{"compound": "rutile TiO2", "space_group": "P42/mnm", "system": "Ir on Ti's site, net spin 3 μB at charge +2 and 2 μB at charge +1", "method": "DD-r2SCAN", "remark": "depends on the cell's size; from an extrapolated curve; such barriers missed their lab check, and real ones can be far lower", "ΔEb for electron capture, q = +2 (classical, from potential energy curves along the configuration coordinate) [eV]": 0.71}
{"compound": "hexagonal lanthana", "space_group": "P-3m1, trigonal", "system": "Si_La defect, spin-polarized, total moment 0 μB at charge state +1 and 1 μB at charge state 0", "method": "DD-r2SCAN", "remark": "one charge is never the lowest (negative U); depends on the cell's size; from an extrapolated curve; such barriers missed their lab check, and real ones can be far lower", "ΔEb for electron capture, q = +1 (classical, from potential energy curves along the configuration coordinate) [eV]": 0.01, "activation barrier for capture of an electron at charge +1, Marcus model [eV]": 0.01}
{"compound": "beta-Ga2O3", "space_group": "C2/m", "system": "Li on Ga's site next to a vacancy of O, on the Ga site with 4 O neighbours at a mean 1.84 Å and the O site with 3 Ga neighbours at a mean 1.91 Å, net spin 1 μB at charge +1 and 0 μB at charge 0", "method": "DFT-HSE06", "remark": "the carrier changes its orbital on the way; such barriers missed their lab check, and real ones can be far lower", "ΔEb for electron capture, q = +1 (classical, from potential energy curves along the configuration coordinate) [eV]": 0.56, "activation barrier for capture of an electron at charge +1, Marcus model [eV]": 0.85}
{"compound": "α-aluminum oxide", "system": "Pt_Al defect, spin-polarized, total moment 1 μB at charge state -4 and 0 μB at charge state -5", "method": "DFT-r2SCAN", "remark": "it has rearranged away from the named sites; one charge is never the lowest (negative U); the same atoms are lower as another defect; an unsure charge correction; one vibration describes it poorly; such barriers missed their lab check, and real ones can be far lower", "ΔEb for electron capture, q = -4 (classical, from potential energy curves along the configuration coordinate) [eV]": 0.42, "activation barrier for capture of an electron at charge -4, Marcus model [eV]": 0.09, "ΔEb for h⁺ capture (Marcus), initial charge state -5 [eV]": 1.90}
{"compound": "3C-gallium(III) phosphide", "system": "P_Ga defect, spin-polarized, total moment 0 μB at charge state 0 and 1 μB at charge state -1", "method": "DFT-HSE06", "remark": "such barriers missed their lab check, and real ones can be far lower", "ΔEb for electron capture, q = 0 (classical, from potential energy curves along the configuration coordinate) [eV]": 0.00, "activation barrier for capture of an electron at charge 0, Marcus model [eV]": 0.00}
{"compound": "sinoite (disilicon dinitride oxide)", "system": "P_Si defect, spin-polarized, total moment 0 μB at charge state +1 and 1 μB at charge state 0", "method": "DFT-HSE06", "remark": "one charge is never the lowest (negative U); from an extrapolated curve; such barriers missed their lab check, and real ones can be far lower", "ΔEb for electron capture, q = +1 (classical, from potential energy curves along the configuration coordinate) [eV]": 0.17, "activation barrier for capture of an electron at charge +1, Marcus model [eV]": 0.18, "ΔEb for h⁺ capture (Marcus), initial charge state 0 [eV]": 0.77}
{"compound": "IGZO", "space_group": "P2/m, monoclinic", "system": "Al_Ga–O_i pair, ordered cation arrangement, net magnetization 0 μB (q = +2), 1 μB (q = +1)", "method": "DFT-r2SCAN", "remark": "the carrier changes its orbital on the way; one charge would lose its carrier to a band; one vibration describes it poorly; such barriers missed their lab check, and real ones can be far lower", "classical hole capture barrier at charge +1 from the configuration coordinate diagram [eV]": 1.40}
{"compound": "monoclinic zirconium dioxide", "system": "La_Zr defect, spin-polarized, total moment 2 μB at charge state +1 and 1 μB at charge state 0", "method": "DFT-HSE06", "remark": "the same atoms are lower as another defect; from an extrapolated curve; such barriers missed their lab check, and real ones can be far lower", "ΔEb for electron capture, q = +1 (classical, from potential energy curves along the configuration coordinate) [eV]": 1.85, "activation barrier for capture of an electron at charge +1, Marcus model [eV]": 2.41}